DFT-PBEsol gives polar orthorhombic (Pca21) ZrO2 ((111) film at +2% biaxial strain) (remark: not checked against measurements) an a of 5.305 Å, a unit-cell parameter b of 5.090 Å and a cell length c of 5.101 Å.